Computed values

Formula; Space group; System; Functional; Result
Mo3Sn; Pm-3n, No. 223; in the Nb3Sn lattice; r²SCAN; density of states within about 0.2 eV of the Fermi level 0.673 states/eV per atom
HfSi4Ti2Zr; Pm, No. 6; biaxially strained by +2.25% in the (010) plane; PBEsol; "density of states within about 0.2 eV of the Fermi level 0.326 states/eV per atom; energy relative to the unstrained cell 13.08 meV/atom; mean in-plane stress, positive in tension 5.790 GPa"
O6Pb2TaTi; P4/mmm, No. 123; -; PW91; "density of states within about 0.2 eV of the Fermi level 0.311 states/eV per atom; spin polarisation near the Fermi level 14.75 %; largest spin moment on one atom 0.240 μB"
InLiO; P4/mmm, No. 123; biaxially strained by +1.5% in the (001) plane; PBE; "density of states within about 0.2 eV of the Fermi level 0.164 states/eV per atom; energy relative to the unstrained cell 2.544 meV/atom; mean in-plane stress, positive in tension 1.873 GPa"